DFT results

Crystal & Symmetry & Functional & Remark & E_f [eV atom⁻¹] & experimental value \\
\hline
Ti2Ni5 & R-3m & DFT-PBEsol & - & 0.0 & - \\
Nb4Al3Mo2 & P-3m1, #164 & DFT-HSE06 & - & -0.2 & - \\
ZrTiSe2S2 & P2/m, #10 & rev-vdW-DF2 & - & -1.4 & - \\
Ni3Al3Si & R-3m, #166 & DFT-r2SCAN & - & -0.5 & - \\
Ti2PtAl3 & Cmmm, #65 & DFT-r2SCAN & - & -0.7 & - \\
K5AuO2Se & P4/mmm, #123 & SCAN+rVV10 & - & -1.3 & - \\
NaAuF4 & P4/mmm, #123 & DFT-HSE06 & doubtful: it includes the strain energy of another functional's geometry & -1.4 & - \\
La6GeSb2 & Amm2, #38 & r2SCAN+D3(BJ) & - & -1.0 & - \\
C3Br3N3 & C2/c & rVV10 & - & 0.0 & CNBr (Pmmn): formation enthalpy 33.58 kcal/mol (298 K) \\
Mg2Lu2O5 & P63/mmc, #194 & DFT-r2SCAN & - & -3.3 & - \\
Cu2AgIn4 & R-3m, #166 & MACE-MPA-0 (machine-learned potential) & - & 0.0 & - \\
Hf2ReS3Se3 & Cm, #8 & r2SCAN+SOC & doubtful: it includes the strain energy of another functional's geometry & -1.1 & - \\
Cs2LiCrH6 & P-3m1 & MS2 & - & -0.4 & - \\
Zr2CoNiBi2 & P-4m2, #115 & DFT-PBEsol & - & -0.4 & - \\
C26H26Cl2N2S3 & P-1 & r2SCAN+D3(BJ) & doubtful: it includes the strain energy of another functional's geometry & -0.1 & - \\
LaCu2BiO2Se2 & P4mm & DFT-HSE06 & doubtful: it includes the strain energy of another functional's geometry & -1.4 & - \\
SnCl3Br & Pmn21 & r2SCAN+D3(BJ) & - & -1.1 & - \\
Ta8Nb2VMo & I4/mmm, #139 & SevenNet-0 (machine-learned potential) & - & -0.1 & - \\
K4Na2AsBi & P-6m2, #187 & DFT-PBEsol & - & -0.4 & - \\
Zn3P2O8 & Cmce, #64 & DFT-r2SCAN & - & -2.1 & Zn3P2O8 (phase not stated): formation enthalpy -2892 kJ/mol, or -2.306 eV/atom (298 K) \\
Ba3Zn4Ge2 & C2/m, #12 & WC & doubtful: it includes the strain energy of another functional's geometry & -0.4 & - \\
Cd2Be3S5 & I-4m2, #119 & revTPSS & doubtful: it includes the strain energy of another functional's geometry & -0.8 & - \\
As2SbTe3 & P-3m1, #164 & rev-vdW-DF2 & - & 0.0 & - \\
Hg3Zn4S3Te4 & R3m & DFT-PBEsol & - & -0.3 & - \\
ReZrSe4 & Cmmm, #65 & r2SCAN+rVV10 & doubtful: it includes the strain energy of another functional's geometry & -0.6 & - \\
Hf4TaSe8Te2 & P3m1, #156 & PET-OMAD-S (machine-learned potential) & doubtful: it includes the strain energy of another functional's geometry & -1.1 & - \\
Ti3Sb4 & I4/mmm & LAK & doubtful: it includes the strain energy of another functional's geometry & -0.2 & - \\
Ag4Zn2TiGeTe8 & C2, #5 & DFT-PBEsol & - & -0.2 & - \\
InGaAl5N7 & R3m, #160 & DFT (LDA) & doubtful: it includes the strain energy of another functional's geometry & -1.3 & - \\
Zr2TaTe6 & C2/m, #12 & HSE06+D3(BJ) & doubtful: it includes the strain energy of another functional's geometry & -0.8 & - \\
V2InC & P63/mmc, #194 & MS-PBEl & - & -0.4 & - \\
TaMoS2Se2 & R3m & r2SCAN+D3(BJ) & - & -1.0 & - \\